First-principles data

At the rVV10 level, Sn_Zn (site 3 of 4) in MgZn2O3 (Amm2, orthorhombic) (1/8 substitution) shows a substitutional energy of 1.86 eV.
According to MS0, Sb_As (next to 4 Y and 2 Zr) in Y3ZrAs4 (Cmmm, orthorhombic) (1/16 substitution) (remark: doubtful: it includes the strain energy of another functional's geometry) has a substitutional energy of 1.11 eV.
At the PET-OMat-S+D3(BJ) (machine-learned potential) level, Si substituting for Bi (site 2 of 2) in SrPdBi2O6 (R3) (1 in 8) shows a substitutional energy of -2.68 eV.
According to GGA-PBEsol, V substituting for Ti in Ti2Rh4Ni2B (I4/mmm) (1 in 8) has a substitutional energy of 1.53 eV.
According to LDA, Au_Sn in LiNbO3-type zinc tin trioxide (1/8 substitution) (remark: doubtful: it includes the strain energy of another functional's geometry) has a substitutional energy of 6.57 eV.
At the GGA-PBEsol level, Ge_Mo (site 2 of 2) in Zn3Mo2O9 (P21/m, monoclinic) (1/4 substitution) shows a substitutional energy of 5.62 eV.
According to rVV10, Br_Se (site 2 of 5) in Hf5S3Se5Te2 (P3m1, trigonal) (1/15 substitution) has a substitutional energy of -0.18 eV.
At the GGA-PBEsol level, Zr_Sn in Hf2SnSSe5 (P3m1, trigonal) (1/4 substitution) (remark: doubtful: it includes the strain energy of another functional's geometry) shows a substitutional energy of -2.50 eV.